DFT results

According to PBEsol, MoC in P63/mmc has a density of states within about 0.2 eV of the Fermi level of 0.337 states/eV per atom, a mean Fermi velocity of 3.573 10⁵ m/s, a shear modulus (Hill average) of 87.16 GPa, a Young's modulus (Hill average) of 237.7 GPa, an energy relative to the WC type structure of 239.9 meV/atom and a Poisson's ratio (Hill average) of 0.363. When MoC (hexagonal) is measured, the Poisson's ratio is 0.204.
According to r2SCAN+D3(BJ), carbonyl sulfide in R3m, rhombohedral (at a pressure of 1 GPa) has a volume of 18.7 Å³/atom.
At the GLLB-SC level, Pb2AlNbO6 in Fm-3m (+1.2% uniaxial strain along [110]) shows a mean electron mass of 0.72 m_e.
At the PBEsol level, TaW₂C₂ in R3̄m, rhombohedral shows a volume of 11.8 Å³/atom.
According to MEAM (force field), MnFe2 in Cmcm has a shear modulus (Hill average) of 42.02 GPa, a Young's modulus (Hill average) of 115.3 GPa, a Poisson's ratio (Hill average) of 0.372, a longitudinal speed of sound in a polycrystal of 5.163 km/s, a transverse speed of sound in a polycrystal of 2.334 km/s and an elastic Debye temperature of 342.6 K.
At the SevenNet-l3i5 (machine-learned potential) level, Re3Fe2Co3 in Pm shows a volume of 12.5 Å³/atom.
At the GFN1-xTB (tight binding) level, Al₂PAs in P4/mmm, tetragonal (remark: without LO-TO splitting) shows a top optical phonon of 284 cm-1.
At the PBEsol level, ZrAgGe₂ in P4/nmm, tetragonal shows a lowest optical phonon at the zone centre (negative if imaginary) of 81.21 cm⁻¹.